Task: estimate the LDA result for MgHgZnCdTe4 (space group Cm).
Answer: hole effective mass (harmonic mean over directions) 0.235 m_0 and ΔE_mix vs. Cm MgHgZn₂Te₄ and Cm MgHgCd₂Te₄ 4.498 meV atom⁻¹

Task: estimate the r2SCAN result for monoclinic In₂TeSSe (space group Cc).
Answer: hole effective mass (harmonic mean over directions) 0.538 m_0

Q: What does r2SCAN give for Sr4ZnCdBi4 (space group Cm)?
A: The hole effective mass (harmonic mean over directions) is 0.187 m_0, the frequency of the highest optical mode at Γ in the computed cell is 147.8 cm^-1 and the ΔE_mix vs. Cmc21 Sr₂CdBi₂ and Cmc21 Sr₂ZnBi₂ is 2.494 meV atom⁻¹.

Task: estimate the r2SCAN result for CuInSiSe4 (space group I-4) (remark: doubtful).
Answer: hole effective mass (harmonic mean over directions) 0.444 m_0